{"compound": "sapphire (Al2O3)", "system": "Ge_Al–Vac_Al center, charge 0, spin 1, about C1 symmetry, nucleus: Al with 6 O at 1.84 to 1.99 Å, 1.87 Å from the atom with the most spin, mean of 2 alike", "method": "PBEsol on HSE06 geometries", "remark": "the ground state is unsure", "e²qQ/h of ²⁷Al [MHz]": -1.78, "site spin magnetisation (Voronoi-cell integration) [electrons]": -0.003}